DFT results

formula, symmetry, system, expt., theory, result
orthorhombic Nb2O5, Pmmn, -, "Nb2O5 (phase not stated): formation enthalpy -463.2 kcal/mol, or -2.869 eV/atom (298 K)", r²SCAN, E_form -2.9 eV/atom
CoNiAl2, P2/m, -, -, r²SCAN, calculated VBM–CBM gap 0.0 eV
orthorhombic ordered GaAs0.2Sb0.8, Imm2, +0.75% uniaxial strain along [100], -, MACE-MPA-0 (machine-learned potential), atomic volume 29 A^3/atom
monoclinic HgTe6Zn5, Pm, -, -, rSCAN, CBM effective mass 0.09 m₀